Sc4GeAsTe2 [P2/m, no. 10] by r2SCAN meta-GGA → volume 23.1 Å³/atom
Ca2MnRh4Ge3 [P-4m2, no. 115] by r2SCAN meta-GGA → volume 17.8 Å³/atom
Ag5Sn2Se7 [C2, no. 5] by r2SCAN+rVV10 → volume 26.9 Å³/atom
YSc3Fe8 [R3m, no. 160] by r2SCAN meta-GGA → volume 15.1 Å³/atom
Ba2PtInO6 [R-3m] by r2SCAN meta-GGA → volume 14.8 Å³/atom
CePaO4 [R-3m, no. 166] by r2SCAN meta-GGA → volume 13.8 Å³/atom
YScAu6 [C2/m, no. 12] by r2SCAN meta-GGA → volume 18.9 Å³/atom
CaLaCo [Cmcm, no. 63] by r2SCAN meta-GGA → volume 31.3 Å³/atom
Ta4SiSb2 [I4/mcm, no. 140] by r2SCAN meta-GGA → volume 18.9 Å³/atom
VNi5Cu2 [I4/mmm, no. 139] by r2SCAN meta-GGA → volume 10.9 Å³/atom
PbIn2GaBr5 [Cmc21] by r2SCAN+rVV10 → volume 32.5 Å³/atom
LaAuSn [F-43m, no. 216] by r2SCAN meta-GGA → volume 28.2 Å³/atom
Y2NiRhO6 [C2/m, no. 12] by r2SCAN+U → volume 11.4 Å³/atom
Ca2CoRh2 [Immm, no. 71] by r2SCAN meta-GGA → volume 19.7 Å³/atom
Rb2NaUTe4 [P2/m] by r2SCAN+rVV10 → volume 37.7 Å³/atom
RbGeIBr2 [P21/m, no. 11] by r2SCAN+rVV10 → volume 35.8 Å³/atom
Cs2PaW3O12 [R-3m, no. 166] by r2SCAN meta-GGA → volume 16.5 Å³/atom
C9H6BrNO [P21/c, no. 14] by r2SCAN+rVV10 → volume 10.8 Å³/atom
Ba3Ca [P4/mmm, no. 123] by r2SCAN meta-GGA → volume 60.0 Å³/atom
Pd4Ag3Te [I4/mmm, no. 139] by r2SCAN meta-GGA → volume 16.8 Å³/atom
MgIr4Sn6 [I-42m, no. 121] by r2SCAN meta-GGA → volume 21.1 Å³/atom
Y6Mg5Bi [Immm, no. 71] by r2SCAN meta-GGA → volume 27.5 Å³/atom
W2Ru3Ir3 [Pm, no. 6] by r2SCAN meta-GGA → volume 14.2 Å³/atom
Sr2LaSe3 [C2/m, no. 12] by r2SCAN+rVV10 → volume 29.3 Å³/atom